DFT results

With r²SCAN+SOC, we obtain for Ag2RhMg6 (P-3m1, #164) a D(E) averaged from about 0.2 eV below to about 0.2 eV above EF of 0.364 states/eV per atom.
With r²SCAN+D3(BJ)-ATM, we obtain for the (10-10) SnPd2Ca surface (P6_3/mmc, #194) (t_film = 7.9 Å) a D(E) averaged from about 0.2 eV below to about 0.2 eV above EF of 0.432 states/eV per atom.
With DFT-PBEsol, we obtain for the (11-20) Ga2Ir2ScMg surface (P-3m1, #164) (t_film = 4.3 Å) (remark: doubtful) a D(E) averaged from about 0.2 eV below to about 0.2 eV above EF of 0.530 states/eV per atom.
With DFT-PBEsol, we obtain for a film with its surfaces parallel to the (010) planes of Sr5Si4 (~7 Å thick, outermost Sr replaced by Ca) a D(E) averaged from about 0.2 eV below to about 0.2 eV above EF of 0.673 states/eV per atom.
Calculations on the (100) surface of SrAu5Zn (I-4m2) (7.1 Å film) with DFT-r2SCAN (remark: doubtful) yield a D(E) averaged from about 0.2 eV below to about 0.2 eV above EF of 0.234 states/eV per atom.
With DFT-r2SCAN, we obtain for a film with its surfaces parallel to the (0001) planes of Co9WTa2 (roughly 12 Å in thickness, a {111} face of the cubic parent, outermost cobalt substituted with rhodium) a D(E) averaged from about 0.2 eV below to about 0.2 eV above EF of 0.842 states/eV per atom.
Calculations on the (110) Ag3Au4 surface (Immm, #71) (t_film = 11.7 Å) with DFT-PBEsol yield a D(E) averaged from about 0.2 eV below to about 0.2 eV above EF of 0.291 states/eV per atom.
With r²SCAN+SOC, we obtain for the (110) AlPdPtMg surface (F-43m, #216) (t_film = 8.7 Å) a D(E) averaged from about 0.2 eV below to about 0.2 eV above EF of 0.351 states/eV per atom.
Calculations on Ni2Pd4Ge2Si (Amm2, #38) with DFT (LDA) yield a D(E) averaged from about 0.2 eV below to about 0.2 eV above EF of 0.265 states/eV per atom.
With DFT-PBEsol, we obtain for the (100) surface of Zr2PtSi2Ge (Pmn21) (8.1 Å film) a D(E) averaged from about 0.2 eV below to about 0.2 eV above EF of 0.562 states/eV per atom.
Calculations on a nanosheet of GeSeTe (P3m1, #156) (2-layer) with DFT (LDA) yield a D(E) averaged from about 0.2 eV below to about 0.2 eV above EF of 0.647 states/eV per atom.
With DFT-PBEsol, we obtain for the (010) Al4CuNi4Pt surface (Amm2, #38) (t_film = 5.7 Å) a D(E) averaged from about 0.2 eV below to about 0.2 eV above EF of 0.594 states/eV per atom.